Within r2SCAN, an O atom (bonded to 1 In and 3 Zn; 3.10 Å from the defect) at an O vacancy holding two H (charge 0; as two H on metals; the missing O was bonded to 4 Zn; nearest metals Zn at 1.9 Å, Zn at 2.0 Å, Zn at 2.1 Å, Zn at 2.1 Å and Zn at 3.7 Å) in amorphous In-Ga-Zn oxide (In:Ga:Zn = 1:1:4) (remark: not checked against measurements; a learned potential made the glass; includes a lasting rearrangement of the glass; with the core hole its sign may differ) is found to have an initial-state ΔBE(O 1s) vs. the O mean in the defect-free film of -0.22 eV and an initial-state O 1s core-level shift (CLS) from the same atom's binding energy in the pristine structure of -0.08 eV. [SnCl2(OH)4]²⁻(aq) (octahedral structure, 2S + 1 = 1) was studied in B3LYP-D4/C-PCM with 12 explicit outer waters, where its average first-shell Sn–Cl distance equals 2.553 Å, its ⟨r(Sn–O_OH)⟩ equals 2.071 Å, its n_HB donated to outer-shell waters equals 4 and its number of solute–outer water hydrogen bonds with the solute as acceptor equals 9. The reaction Hf(OtBu)4 → C16H35HfO4* + H* (by C-H scission; Hf(OtBu)4 = tetrakis(tert-butoxo)hafnium) at a full inhibitor layer of (dimethylamino)trimethylsilane (bound by SiMe3(NMe2) → SiC5H14N* + ½ H2; 2.0 per nm²) on bare W(110) (1.48 nm² cell, gas at 10 Pa) was studied in transition-state theory on rev-vdW-DF2//r2SCAN+rVV10 (remark: not checked against measurements; assumes that the H is carried off; with estimated vibrations), where its common logarithm of the net per-site reaction rate in s⁻¹ at 150 °C, competition from other reactions ignored equals -19.9, its common logarithm of the net per-site reaction rate in s⁻¹ at 250 °C, competition from other reactions ignored equals -17.5 and its common logarithm of the net per-site reaction rate in s⁻¹ at 350 °C, competition from other reactions ignored equals -15.8. Tin on the indium site neighboring a zinc-on-gallium antisite defect in InGaZnO4 (indium gallium zinc oxide) in P2/m (Ga and Zn ordered in rows, charge +1, spin 1/2, on the In site with 6 O at a mean 2.19 Å, about Cs symmetry, nucleus: Sn with 6 O at 2.07 to 2.11 Å, part of the defect, 5.81 Å from the atom with the most spin) was studied in HSE06 (remark: the isotropic part lacks core polarization), where its isotropic ¹¹⁹Sn hyperfine coupling constant A_iso equals 3.74 MHz and its anisotropic ¹¹⁹Sn hyperfine coupling constant b (A∥ = a + 2b) equals -0.18 MHz. Within rev-vdW-DF2, the decomposition of the MoBr adsorbate to Mo and Br adatoms on silicon-terminated Mo3Si(110) (remark: this method puts whole depositions too far uphill) is found to have a reaction energy for separately adsorbed reactants and products of 0.85 eV. gaseous AlMe2(OAc) (name: (acetato)dimethylaluminium) was studied in PBE0-D3(BJ)//ωB97X-D3(BJ) (remark: not checked against measurements), where its vertical ionisation energy (VIE) equals 9.47 eV and its adiabatic ionization energy equals 8.69 eV. a single Cu adatom on TiN(111), with a full layer of O in the places of the next N, and H on one O in three (non-reacted adsorption configuration) was studied in RPBE (remark: the same calculation in r2SCAN+rVV10 missed its lab check; the intact adatom is only metastable; an idealized termination), where its atomic binding energy to the surface, referenced to the atom in vacuum (positive if bound) equals 0.39 eV. Cu_ad on free-standing ML phosphorene was studied in rev-vdW-DF2 (remark: not checked against measurements), where its E_form (neutral, fcc Cu reference) equals 1.31 eV. The reaction Si-CH3 + HF → Si-F + CH4 of one molecule with one Si-CH3 bond in amorphous SiCN:H with a hydrogen content of 39 at.% (simulation cell Si36N22C28H54) (a single typical 1.87 Å bond between the attacked Si (bound to 2 N, 2 C) and the leaving C (bound to 3 H, 1 Si, angles to the bond 107°, 111°, 115°)) was studied in PBE0-D3(BJ) on r2SCAN+rVV10 geometries (remark: the same calculation in r2SCAN+rVV10 missed its lab check on reaction energies; the glass is a bond-switching model), where its E(reacted glass) + E(gas-phase by-product) − E(pristine glass) − E(gas-phase reactant) equals -1.53 eV. Within r2SCAN+rVV10, AlCl3 adsorbed on hydroxylated bixbyite In2O3(111), with 3.4 bridging OH per nm² (coverage 0.56 per nm², intact) (remark: not checked against measurements; at best metastable, as a reacted form is lower in r2SCAN+rVV10) is found to have an adsorption energy E_ads, with ½ E(Al2Cl6) as the adsorbate reference of -2.55 eV. Within r2SCAN+rVV10, the reaction [C4H9S]* + MoCl5 → Cl* + [C4H9S]MoCl4* at a full inhibitor layer of butanethiol (bound by BuSH → C4H9S* + ½ H2; 5.9 per nm²), less one molecule per cell, on bare molybdenum(110) (lateral cell area: 1.54 nm²) (remark: not checked against measurements; other bonds change too) is found to have a reaction energy from the separated reactants to the adsorbed products of -4.33 eV. Within ωB97M-V/C-PCM//B3LYP-D4, wet-chemical Si-H bond oxidation by aqueous H2O2 in a SiH(GeH3)2-H cluster representing SiGe (stepwise oxidation mechanism, 3 additional explicit waters, etchant concentration 1 mol/L) (remark: this method missed its lab check; in ωB97M-V/SMD it lies below a neighboring minimum, so is no barrier from that side) is found to have a relative Gibbs free energy of TS1 (Si-O bond forming and 2 H transfers, 25 °C, separated reactants set to zero) of 105.7 kJ mol⁻¹. Within r2SCAN+rVV10, the reaction OH* + aniline → NHPh* + H2O (surface group's replacement) on OH-covered wurtzite ZnO(0001) with 5.6 bridging OH groups per nm² (1.08 nm² slab cell) (remark: not checked against measurements; the polar slab has an unscreened field; the product isn't quite the equation's) is found to have a ΔE‡ measured from the infinitely separated reactants of -1.25 eV and a reverse barrier from the adsorbed products of 0.02 eV. Within PBEsol on HSE06 geometries, fluorine on the oxygen site neighboring the silicon vacancy in sinoite (disilicon dinitride oxide) (charge -2, spin 1/2, about C1 symmetry, nucleus: O with 2 Si at 1.61 to 1.63 Å, 2.78 Å from the atom with the most spin) is found to have a Fermi contact hyperfine coupling a_iso of ¹⁷O of 3.23 MHz, an axial component of the ¹⁷O hyperfine tensor, (A∥ − A_iso)/2 of 0.18 MHz, a ¹⁷O NQCC of -5.06 MHz and a ∫(ρ↑ − ρ↓) dV over the atom's Voronoi cell of -0.001 electrons. Within HSE06 ΔSCF on r2SCAN+rVV10 geometries, a C atom (in CO; bonded to O, and to O and Si of the surface) of reacted CO (inserted into a surface Si-O bond) on surface of dried amorphous SiO2, with exposed Si atoms under strain and 1.4 free OH per square nanometre (at a coverage of 0.69/nm²) (remark: its lab check passed, but had no case like this; one small patch, and a learned potential made the glass; the surface is metastable, as it has a lower form; other products may be lower; less sure, as electrons probably drifted into a level that the hole pulls down) is found to have a C 1s binding energy (referenced to the vacuum level of the adsorbate-free surface, calibrated to one measured line) of 294.72 eV. Copper on the molybdenum site in 2H-molybdenum(IV) sulfide in P6_3/mmc was studied in r2SCAN+rVV10, where its nearest-neighbor Cu-S distance (charge state -1) equals 2.30 Å and its Cu off-site displacement, q = -1 equals 0.42 Å. the Ti–Kr pair (neutral atoms, isolated) (collision: head-on, energy: CM frame, electronic state: lowest found) was studied in scalar-relativistic PBE0 (remark: not checked against measurements), where its internuclear separation at closest approach for E = 1 eV equals 2.290 Å, its internuclear separation at closest approach for E = 3 eV equals 2.002 Å, its internuclear separation at closest approach for E = 10 eV equals 1.678 Å, its internuclear separation at closest approach for E = 30 eV equals 1.383 Å, its internuclear separation at closest approach for E = 100 eV equals 1.065 Å and its internuclear separation at closest approach for E = 300 eV equals 0.807 Å. Within DD-r2SCAN, an interstitial tantalum atom in monoclinic hafnium dioxide in P2_1/c (net spin moment: 0 μB for charge +1, 1 μB for charge 0) (remark: a lower electronic state was found; the host also self-traps holes; such values missed their lab check) is found to have a PL band width W(0 K) for hole capture by the 0 state of 0.38 eV. Within r2SCAN+rVV10, polar o-Hf0.5Zr0.5O2 with 6.25% of the cations replaced by Ti (film orientation (111), biaxial strain -1%, one Hf15Zr15Ti2O64 SQS, switching path: uniform, via tetragonal) is found to have a volume per cation at the transition state of 33.14 Å³ and a calculated E_gap (at the transition state) of 3.5 eV. the reaction Cu(acac)2* → Cu(CH3C(O)CHC(CH2)O)(acac)* + H* on Al-terminated θ-CuAl2(001) (acac: acetylacetonate) was studied in harmonic transition-state theory on optB88-vdW//rev-vdW-DF2 (remark: the same calculation in rev-vdW-DF2 missed its lab check on barriers; a bond is so stretched that an adsorbate may be little more than its pieces; it probably has a faster way to split), where its log10 of the forward rate coefficient in s⁻¹ at 200 °C equals 4.6, its log10 of the forward rate coefficient in s⁻¹ at 300 °C equals 6.1 and its log10 of the forward rate coefficient in s⁻¹ at 400 °C equals 7.1. Within r2SCAN, the fcc Ir(111)/N-terminated rocksalt TaN(111)/fcc Ir(111) heterostructure with a TaN thickness of 7 atomic planes (bottom/middle/top, surface cell ratio 4:3:4, ε_max = 0.7%, in-plane rotation of close-packed rows between adjacent crystals 30° (lower interface), 30° (upper interface), twin-related leads) (remark: an idealized interface; a lower structure may exist) is found to have an interlayer spacing between the lower Ir and the TaN of 2.12 Å, a nearest-neighbor Ir-N distance (shortest) across the lower TaN/Ir interface of 2.17 Å and a nearest-neighbor Ir-Ta distance (shortest) across the lower TaN/Ir interface of 2.42 Å. the Zr(SH)2⁺ + SH + 2e⁻ channel in electron ionization of gas-phase Zr(SH)3 was studied in B2GP-PLYP-D3(BJ)//ωB97X-D3(BJ) (remark: not checked against measurements), where its thermochemical threshold E_th(0 K) equals 10.80 eV. The reaction Ga* + F* + HBr(g) → GaBr* + HF(g) at a top Ga atom (originally bonded to 3 F and 2 O) on fluorinated β-Ga2O3(010), with 11.6 F per nm² (1.37 nm² cell) was studied in RPBE//r2SCAN+rVV10 (remark: not checked against measurements; the surface is metastable, as it has a lower form), where its energy change on ligand uptake equals -0.39 eV. Within HSE06 on r2SCAN geometries, a Ga atom (neighbours O at 1.83, 1.87 and 1.94 Å; H at 1.56 Å; nearest metal Zn at 2.85 Å; 1.56 Å from the defect) at an O vacancy holding two H (charge 0; as two H on metals; the missing O was bonded to 3 Ga; nearest metals Ga at 1.6 Å, Ga at 2.2 Å, Ga at 3.1 Å, Zn at 3.2 Å and Ga at 3.3 Å) in gallium zinc oxide (amorphous, 2 Ga per 1 Zn) (remark: such values missed their lab check; a learned potential made the glass) is found to have a C_Q (e²qQ/h) of ⁷¹Ga of 26.9 MHz and a η_Q of 0.82.